Simulation summary

Calculations on CoGe2ScZr in C2/m, no. 12 with r²SCAN+rVV10 yield a formation energy of -0.79 eV/atom.

Calculations on Ge6TeSe5 in Cm with rev-vdW-DF2 (remark: doubtful: it includes the strain energy of another functional's geometry) yield a formation energy of -0.25 eV/atom.